Task: estimate the r2SCAN+rVV10 and r2SCAN result for monoclinic silver isocyanate in #11.
Answer: Fröhlich polaron constant α of conduction electrons 5.81, Fröhlich electron-phonon coupling parameter for holes 5.86 and average ħω_LO 20 meV